DFT results

At the r²SCAN molecular dynamics level, the recoil ejection of SiBr3 from the surface of initially clean Si(100)-p(2×2) (asymmetric dimers) with 10.2 Br/nm² added (one run with SiBr₃ recoiling as a unit at an initial 2.69 eV along the outward normal, bound to the surface by 1 Si–Si bond, its Si starting 1.15 Å below the uppermost atom, 1.18 nm² supercell at 0 K) shows a magnetic moment within the SiBr3's atomic spheres (at 39.58 fs) of 0.00 μB, a magnetic moment within the SiBr3's atomic spheres (at 83.3 fs) of 0.00 μB and a magnetic moment within the SiBr3's atomic spheres (at 150.87 fs) of 0.00 μB.